Within PBEsol, one Mo atom adsorbed on two Ir monolayers grown pseudomorphically on Ru(0001) (remark: the same calculation in r2SCAN+rVV10 missed its lab check on metal adatoms; the added element's arrangement is assumed) is found to have an adsorption energy relative to the free atom (negative = bound) of -6.260 eV.